DFT results

At the PBE0 level, a Ba-on-Hf substitution adjacent to a Li interstitial defect in monoclinic hafnium(IV) oxide in P2$_1$/c shows a pairing energy (Ba$_{\mathrm{Hf}}$′′ + Li$_{\mathrm{i}}^{•}$ → (Ba$_{\mathrm{Hf}}$–Li$_{\mathrm{i}}$)′, energy cost of separating the pair) of 0.71 eV.